Calculated properties

Ba2GeSiP4 (Fddd)
functional: r²SCAN
volume: 25.9 Å³/atom

KNaMoO4 (Pnma, no. 62), (1 0 1) slab
functional: r²SCAN
surface formation energy: 0.33 J m-2

GaSbSe (Pm, no. 6), (0 0 1) slab
functional: r²SCAN
remark: perhaps lowered by a distortion
surface formation energy: 0.29 J m-2

Ag4ZnS3 (Cc)
functional: r²SCAN+rVV10
net magnetization: 0.00 μ_B/atom

SiO2 (P2, no. 3)
functional: r²SCAN+rVV10
enthalpy of formation: -3.02 eV atom⁻¹
experiment: SiO2 (α-quartz): formation enthalpy = -910.7 kJ/mol (298 K, assessed for consistency with phase equilibria)

Nb2Ni3P4 (R-3m, no. 166)
functional: r²SCAN+rVV10
crystallographic density D_x: 6.29 g/cm³
cohesive energy: 5.45 eV atom⁻¹
DOS at E_F: 0.509 per eV per atom

PdGaF7 (P-1, no. 2)
functional: r²SCAN+rVV10
volume: 11.5 Å³/atom

In2WO6 (Pbcn, no. 60), NM calculation
functional: r²SCAN
enthalpy of formation: -2.06 eV atom⁻¹

Rh2ZrS5 (P-1, no. 2)
functional: r²SCAN+rVV10
enthalpy of formation: -0.94 eV atom⁻¹

Ge2SeS (Pnma, no. 62)
functional: rev-vdW-DF2
enthalpy of formation: -0.26 eV atom⁻¹

MnTh2N4 (I4/mmm, no. 139), (1 0 3) slab
functional: r²SCAN
surface formation energy: 1.72 J m-2

AuGeSe3 (Pbcn, no. 60)
functional: r²SCAN+rVV10
enthalpy of formation: -0.15 eV atom⁻¹

InBS3 (P2_1/c, no. 14)
functional: r²SCAN+rVV10
calculated E_g (direct): 2.18 eV

Ca2CdO3 (I4/mmm, no. 139), (0 0 1) slab
functional: r²SCAN+rVV10
surface formation energy: 0.90 J m-2

Mg3Cd2O5 (P2_1/m, no. 11)
functional: PET-MAD, harmonic, on a structure that the potential relaxed and DFT didn't
frequency of the softest zone-centre optic mode with a machine-learning interatomic potential (negative when imaginary): 17 cm-1
ω_max(Γ) (MLIP, no LO-TO splitting): 699 cm-1
lowest cell-doubling zone-boundary phonon frequency (MLIP, imaginary modes shown as negative): 9 cm-1
imaginary soft-mode frequency from an ML potential (most negative value, 0 if none): 0 cm-1
highest phonon frequency from a machine-learned interatomic potential: 699 cm-1
average vibrational frequency calculated with a machine-learned force field: 328 cm-1

Sr12Co5FeGa6As6O18 (C222, no. 21)
functional: GGA-PBEsol
volume: 14.6 Å³/atom